DFT results

formula & space group & theory & result \\
\hline
tetragonal ZnPd$_{2}$Ti & I4/mmm & PET-MAD-S 1.6 (machine-learned potential) & modulus of rigidity (Hill average) 62.07 GPa; VRH-averaged elastic modulus E 162.8 GPa; elastic stiffness constant C$_{11}$ 190.0 GPa; elastic stiffness constant C$_{12}$ 112.1 GPa; elastic stiffness constant C$_{13}$ 121.8 GPa; elastic stiffness constant C$_{33}$ 204.4 GPa \\
monoclinic CuLiNa$_{10}$As$_{4}$ & P2/m & PET-MAD-S 1.6 (machine-learned potential) & modulus of rigidity (Hill average) 9.17 GPa; VRH-averaged elastic modulus E 24.44 GPa; largest normal-mode wavenumber at the simulation cell's Brillouin-zone center 541.5 cm-1; ΔH$_{mix}$ relative to Na$_{5}$CuAs$_{2}$ (R-3m) and Na$_{5}$LiAs$_{2}$ (R-3m) 0.966 meV per atom; Poisson's ratio (Voigt–Reuss–Hill average) 0.333; longitudinal sound velocity v$_{l}$ (polycrystalline) 3.668 km s⁻¹ \\
rhombohedral Co$_{7}$Ti$_{6}$ & R-3m & MACE-MPA-0 (machine-learned potential) & modulus of rigidity (Hill average) 52.96 GPa; VRH-averaged elastic modulus E 143.5 GPa; elastic stiffness constant C$_{11}$ 255.6 GPa; elastic stiffness constant C$_{12}$ 119.6 GPa; elastic stiffness constant C$_{13}$ 126.3 GPa; elastic stiffness constant C$_{33}$ 232.4 GPa \\
tetragonal Mo$_{2}$Ta$_{5}$ & I4/mmm & EAM (force field) & modulus of rigidity (Hill average) 76.42 GPa; VRH-averaged elastic modulus E 203.9 GPa; elastic stiffness constant C$_{11}$ 277.4 GPa; elastic stiffness constant C$_{12}$ 167.4 GPa; elastic stiffness constant C$_{13}$ 166.6 GPa; elastic stiffness constant C$_{33}$ 291.3 GPa \\
triclinic PdCo$_{2}$FeB$_{4}$ & P-1 & PET-OMat-S (machine-learned potential) & modulus of rigidity (Hill average) 106.7 GPa; VRH-averaged elastic modulus E 282.0 GPa; largest normal-mode wavenumber at the simulation cell's Brillouin-zone center 760.1 cm-1; ΔH$_{mix}$ relative to CoPdB$_{2}$ (P21/c) and FeCoB$_{2}$ (P21/c) 14.13 meV per atom; Poisson's ratio (Voigt–Reuss–Hill average) 0.322; longitudinal sound velocity v$_{l}$ (polycrystalline) 7.166 km s⁻¹ \\
tetragonal ordered Cd$_{0.5}$Zn$_{0.5}$GeAs$_{2}$ & I-4 & r2SCAN & modulus of rigidity (Hill average) 37.13 GPa; VRH-averaged elastic modulus E 93.88 GPa; elastic stiffness constant C$_{11}$ 101.1 GPa; elastic stiffness constant C$_{12}$ 48.39 GPa; elastic stiffness constant C$_{13}$ 50.33 GPa; elastic stiffness constant C$_{33}$ 96.84 GPa \\
LaPtAuGa2 & P4/nmm & PET-OMAD-S (machine-learned potential) & modulus of rigidity (Hill average) 15.60 GPa; VRH-averaged elastic modulus E 44.60 GPa; Poisson's ratio (Voigt–Reuss–Hill average) 0.430; longitudinal sound velocity v$_{l}$ (polycrystalline) 3.351 km s⁻¹; aggregate shear-wave velocity V$_{S}$ 1.177 km s⁻¹; Debye temperature Θ$_{D}$ from the average sound velocity 147.3 K \\
tetragonal Cu$_{2}$HfSi$_{2}$ & I4/mmm & PET-MAD-S 1.6 (machine-learned potential) & modulus of rigidity (Hill average) 63.43 GPa; VRH-averaged elastic modulus E 167.1 GPa; elastic stiffness constant C$_{11}$ 233.5 GPa; elastic stiffness constant C$_{12}$ 119.7 GPa; elastic stiffness constant C$_{13}$ 102.0 GPa; elastic stiffness constant C$_{33}$ 254.8 GPa \\
tetragonal InPd$_{2}$Pt & P4/mmm & PET-OMat-S (machine-learned potential) & modulus of rigidity (Hill average) 43.37 GPa; VRH-averaged elastic modulus E 119.1 GPa; elastic stiffness constant C$_{11}$ 185.4 GPa; elastic stiffness constant C$_{12}$ 144.4 GPa; elastic stiffness constant C$_{13}$ 138.9 GPa; elastic stiffness constant C$_{33}$ 187.2 GPa \\
tetragonal PdRhY$_{2}$ & I4/mmm & PET-MAD-S 1.6 (machine-learned potential) & modulus of rigidity (Hill average) 33.68 GPa; VRH-averaged elastic modulus E 89.80 GPa; elastic stiffness constant C$_{11}$ 132.6 GPa; elastic stiffness constant C$_{12}$ 75.69 GPa; elastic stiffness constant C$_{13}$ 60.79 GPa; elastic stiffness constant C$_{33}$ 147.6 GPa \\
orthorhombic PtRhGe$_{2}$ & Pmn2$_{1}$ & PET-OMat-S (machine-learned potential) & modulus of rigidity (Hill average) 61.08 GPa; VRH-averaged elastic modulus E 161.8 GPa; Poisson's ratio (Voigt–Reuss–Hill average) 0.324; longitudinal sound velocity v$_{l}$ (polycrystalline) 4.541 km s⁻¹; aggregate shear-wave velocity V$_{S}$ 2.316 km s⁻¹; Debye temperature Θ$_{D}$ from the average sound velocity 305.6 K \\
trigonal Al$_{2}$Ga$_{6}$N$_{7}$P & P3m1 & MACE-MPA-0 (machine-learned potential) & modulus of rigidity (Hill average) 81.05 GPa; VRH-averaged elastic modulus E 203.9 GPa; elastic stiffness constant C$_{11}$ 255.1 GPa; elastic stiffness constant C$_{12}$ 87.88 GPa; elastic stiffness constant C$_{13}$ 71.51 GPa; elastic stiffness constant C$_{33}$ 291.7 GPa \\
monoclinic HfSc$_{3}$O$_{6}$ & P2$_{1}$/m & MACE-MPA-0 (machine-learned potential) & modulus of rigidity (Hill average) 74.21 GPa; VRH-averaged elastic modulus E 194.2 GPa; Poisson's ratio (Voigt–Reuss–Hill average) 0.308; longitudinal sound velocity v$_{l}$ (polycrystalline) 6.639 km s⁻¹; aggregate shear-wave velocity V$_{S}$ 3.493 km s⁻¹; Debye temperature Θ$_{D}$ from the average sound velocity 520.1 K \\
Ca2V2O7 & C2/m & PBEsol & modulus of rigidity (Hill average) 30.39 GPa; VRH-averaged elastic modulus E 80.60 GPa; Poisson's ratio (Voigt–Reuss–Hill average) 0.326; longitudinal sound velocity v$_{l}$ (polycrystalline) 6.214 km s⁻¹; aggregate shear-wave velocity V$_{S}$ 3.156 km s⁻¹ \\
cubic Co$_{6}$Ti$_{2}$B & Fm-3m & PET-OMat-S (machine-learned potential) & modulus of rigidity (Hill average) 99.44 GPa; VRH-averaged elastic modulus E 256.6 GPa; elastic stiffness constant C$_{11}$ 335.2 GPa; elastic stiffness constant C$_{12}$ 138.2 GPa; elastic stiffness constant C$_{44}$ 100.0 GPa; Poisson's ratio (Voigt–Reuss–Hill average) 0.290 \\
Ti3Rh2Pd & P4/mmm & MACE-MPA-0 (machine-learned potential) & modulus of rigidity (Hill average) 43.42 GPa; VRH-averaged elastic modulus E 120.0 GPa; elastic stiffness constant C$_{11}$ 232.0 GPa; elastic stiffness constant C$_{12}$ 117.1 GPa; elastic stiffness constant C$_{13}$ 150.5 GPa; elastic stiffness constant C$_{33}$ 237.9 GPa \\